Calculated properties

formula  space group  case  method  remark  result  observed
HfAu2CuZn2  C2/m  -  PBEsol  -  mean density of states in a window of roughly ±0.4 eV centred on EF 0.472 states/eV per atom; frequency of the highest optical mode at Γ in the computed cell 203.2 cm⁻¹  -
Mo2Ag2Cu  I4mm  [001] axis strained uniaxially by +2.4%  vdW-DF-cx  -  mean density of states in a window of roughly ±0.2 eV centred on EF 0.702 states/eV per atom; strain energy per atom 3.879 meV per atom; applied uniaxial stress (σ > 0 for tension) 3.143 GPa  -
CaPdAlSi2  I-4m2  -  PBEsol  -  bulk elastic modulus 102 GPa  -
Hf3Te2  I4/mmm  -  r²SCAN+rVV10  -  mean density of states in a window of roughly ±0.2 eV centred on EF 0.432 states/eV per atom  -
TaNbMo  I4/mmm  -  vdW-DF2  doubtful: it includes the strain energy of another functional's geometry  E_f -0.02 eV per atom  -
Ca2CrSbO6  C2/m  -  PBEsol  -  avg. NN distance at the Ca site (12 neighbors) 2.745 Å  -
zinc-blende BeS  F-43m  -  r²SCAN+D4  -  ⟨ε∞⟩ 4.965; directionally averaged long-wavelength refractive index 2.228; optical anisotropy Δn (ne − no) 0.000  -
zincblende CdSe  F-43m  -  PBEsol  without LO-TO splitting  top zone-centre optical mode 168 cm⁻¹  zone-centre TO phonon = 169 cm⁻¹ (zincblende, 300 K)
InAl3As4  P-43m  [001] axis strained uniaxially by -0.8%  PBEsol  -  strain energy per atom 0.311 meV per atom; applied uniaxial stress (σ > 0 for tension) -0.505 GPa  -
TiAlC2  P4/mmm  -  PBEsol  without LO-TO splitting  top zone-centre optical mode 600 cm⁻¹  -
PbCdSn2Se4  P2/m  -  r²SCAN+SOC  -  mean atomic volume 26.7 Å³/atom  -
Ti3Co2Cu  P-3m1  -  HSE06  doubtful  mean density of states in a window of roughly ±0.2 eV centred on EF 0.327 states/eV per atom; spin polarization around the Fermi energy 49.51 %; largest atomic spin magnetic moment 1.775 μ_B  -
MgYZn2Ga  I-4m2  -  HSE06  -  mean density of states in a window of roughly ±0.2 eV centred on EF 0.409 states/eV per atom  -
InGa2AlO6  R-3  -  r2SCAN  without LO-TO splitting  top zone-centre optical mode 700 cm⁻¹  -
BaRh2GaP  Fmm2  -  PBEsol  -  mean density of states in a window of roughly ±0.4 eV centred on EF 0.305 states/eV per atom; frequency of the highest optical mode at Γ in the computed cell 378.5 cm⁻¹  -
CoPtGe2Si2  R-3m  -  HSE06  -  E_f -0.27 eV per atom  -
TiTaAl6  C2/m  -  PET-OMAD-S (machine-learned potential)  -  bulk elastic modulus 112 GPa  -
Al2Se5  I4/m  -  SOGGA11-X  -  calculated bandgap 3.91 eV  -
Zn3Sb6SeS2  Cm  -  HSE06+D3(BJ)  -  calculated bandgap 0.62 eV  -
Al2PSb  R3m  -3% biaxial strain in the (10-10) plane  r2SCAN  without LO-TO splitting  top zone-centre optical mode 448 cm⁻¹  -
Sr2Sb  I4/mmm  -  HSE06  -  calculated bandgap 0.00 eV  -
Ta3MoSi2  Fmm2  -  r2SCAN  -  a 5.042 Å; b-axis lattice constant 8.603 Å; c 8.649 Å; calculated density 12.30 g cm⁻³; mean nearest-neighbour distance 2.579 Å  -
PtRhCu2  Cmmm  -  PET-OMat-S (machine-learned potential)  -  E_f 0.02 eV per atom  -
CsNO3  Pmmn  -  SOGGA  -  static εr 6.6  CsNO3 (phase not stated): static permittivity = 9.4 (single crystal, along a, 298 K, at 500 kHz)